Formula  Symmetry  Functional  Largest long-lived d-shell local moment in the paramagnetic state [μB]  max. d-shell μ<sub>inst</sub> [μB]
NaYRuH<sub>6</sub>  F-43m  PBEsol+DMFT  0.022  1.279